compound; symmetry; case; theory; remark; result
tetragonal tantalum germanide (Ta5Ge3); I4/mcm, no. 140; F interstitial defect (F_i); DFT-PBEsol; -; "Eb of one added F atom 0.45 eV; V(host + one F atom) − V(host) 11.6 Å3; change in total magnetic moment of the cell on adding one F atom 0.00 μ_B"
rock-salt InAs; Fm-3m, no. 225; F interstitial defect (F_i); DFT-r2SCAN; with the framework broken; Eb of one added F atom 2.95 eV
orthorhombic intermetallic MnFe2Sn3; Cmmm, no. 65; F interstitial defect (F_i); DFT-r2SCAN; with a doubt in its output; Eb of one added F atom 3.32 eV
Nb2Mo2AlC3; P63/mmc; interstitial F; DFT (LDA); -; "Eb of one added F atom 2.81 eV; V(host + one F atom) − V(host) 6.5 Å3; change in total magnetic moment of the cell on adding one F atom 0.00 μ_B"